Computed values

At the HSE06 level, monoclinic YScSn$_2$ in Pm shows a density of states within about 0.4 eV of the Fermi energy of 0.458 states/eV per atom.

According to r2SCAN, Ba2CaRuO6 in I4/m (remark: not the ground state; doubtful) has a density of states within about 0.4 eV of the Fermi energy of 0.338 states/eV per atom, a spin polarization P close to the Fermi level of 97.25 % and a maximum site-projected spin moment of 1.202 μ_B.

At the r²SCAN+rVV10 level, Ta2NbSnS8 in Pmm2 shows a density of states within about 0.4 eV of the Fermi energy of 0.456 states/eV per atom.

At the WC level, FeCoSi4 in I422 shows a density of states within about 0.4 eV of the Fermi energy of 0.564 states/eV per atom.

According to HSE06, trigonal Zr$_2$O in P$\bar{3}$m1 has a density of states within about 0.4 eV of the Fermi energy of 0.244 states/eV per atom and a frequency of the highest optical mode at Γ in the computed cell of 419.4 1/cm.

At the HISS level, K2AuBr3Cl in Amm2 shows a density of states within about 0.4 eV of the Fermi energy of 0.299 states/eV per atom and a frequency of the highest optical mode at Γ in the computed cell of 244.5 1/cm.

According to HSE03, monoclinic Ti$_4$Co$_7$Ni in P2/m (at 5 GPa) has a density of states within about 0.4 eV of the Fermi energy of 0.953 states/eV per atom.

According to HSEsol, tetragonal Y$_2$FeZnC in P4/mmm has a density of states within about 0.4 eV of the Fermi energy of 0.323 states/eV per atom.